Calculated properties

r2SCAN predicts that PtGe₂ (platinum digermanide) (Pnnm) has a density of 10.58 g/cm³ and a states at Fermi level of 0.34 per eV per atom.

LDA gives C15 Be₂Cu (compare: mixture) a volume in LDA of 8.42 Å³ per atom and a formation energy in LDA of -0.155 eV per atom.

HSE06 gives LiCuSe (P4/nmm) a net moment of 0.00 μB/atom.

HSE06 predicts that As₂CaGa₂ (R3̄m) has a theoretical least direct gap of 0.46 eV.